{"compound": "Si", "space_group": "Fd-3m", "system": "ordered alloy with Ga on 1 of 16 Si sites, neutral Si15Ga cell of symmetry F-43m, in tension along [111], other stresses relaxed", "method": "r²SCAN", "volume strain εV in tension at ε = 15% [%]": 10.3, "volume strain εV in tension at ε = 17.5% [%]": 12.5, "volume strain εV in tension at ε = 20% [%]": 14.5, "volume strain εV in tension at ε = 22.5% [%]": 16.6}
{"compound": "silicon(IV) oxide", "space_group": "P3121", "system": "trigonal α-quartz lattice, stretched along [2-1-10], other strains unconstrained", "method": "r²SCAN", "volume strain εV in tension at ε = 15% [%]": 8.5, "volume strain εV in tension at ε = 17.5% [%]": 9.4, "volume strain εV in tension at ε = 20% [%]": 10.2, "volume strain εV in tension at ε = 22.5% [%]": 11.1, "volume strain εV in tension at ε = 25% [%]": 12.0, "volume strain εV in tension at ε = 27.5% [%]": 12.7}